Computed values

HISS gives near-interface trivalent silicon (two Si back bonds, one O back bond), HfO<sub>2</sub> on Si(001) (0.6 Å into the Si from interface 2, the lower (001) face of Si against HfO2, total charge -1, reaction: Si-H + H in a bond of the channel → bare Si + H2) (remark: one path at one site in one model; the bonds that change differ from those named; an end point may not be fully relaxed; the reactants have a lower arrangement; the same calculation in HSE06 missed its lab check) an energy of the initial state relative to the neutral dangling bond alone, H2 in the gas and an electron at the conduction edge of Si of -0.18 eV.